DFT results

Task: estimate the HISS result for a regular As–As bond with an extra O near the interface of As-terminated In0.5Ga0.5As(001) capped by Al2O3 (1.2 Å deep in In0.5Ga0.5As, interface 1, top As-terminated In0.5Ga0.5As(001)/Al2O3 interface) (remark: one site in one model; one charge is only metastable; the same calculation in HSE06 missed its lab check).
Answer: E(+2/+1) − EV, with EV of In0.5Ga0.5As -0.33 eV